First-principles data

Formula; Symmetry; Case; Method; Result
CuGe3As4; Pmn21; (110) face, 10.4-Å-thick slab; r²SCAN; E_surf 0.45 J/m2
Ta4VMo; I4/mmm; -; GGA-PBEsol; atomic volume 16.5 Å3/atom